Simulation summary

Within LDA, WC-type MoP is found to have a DOS within ~0.2 eV of EF of 0.371 states/eV per atom and a mean magnitude of the group velocity on the Fermi surface of 6.493 10⁵ m/s.
rhombohedral CuAlAsCl (space group R3m, rhombohedral) was studied in HSE03, where its theoretical electronic band gap equals 2.08 eV.
tetragonal ZrO2 (space group P42/nmc, tetragonal) was studied in PBEsol+U (remark: doubtful), where its direction-averaged hole mass mh (harmonic mean) equals 1.546 m0.
Within PET-MAD-S 1.6 (machine-learned potential), Ga2Te5 (space group I4/m) is found to have an E_f of -0.31 eV atom⁻¹.